Q: What does LAK with a full core hole on r²SCAN geometries give for an O atom (neighbours Zn at 1.92 Å (which has 4 O), In at 2.00 Å (4 O), In at 2.07 Å (6 O)) in amorphous-phase InGaZnO4 (defect-free quenched configuration #8, spectral broadening 1 eV, measured ZnO peak used as the energy calibration standard) (remark: not checked against measurements; a learned potential made the glass)?
A: The O K-edge XAS peak cross-section (1st of 4 peaks) is 0.84 Mb, the oxygen K-edge photoabsorption cross section at peak 2 of 4 is 0.64 Mb, the O K-edge XAS peak height (absolute cross section, 3rd of 4 peaks) is 0.64 Mb and the O K-edge NEXAFS peak height (absolute cross section, 4th of 4 peaks) is 0.45 Mb.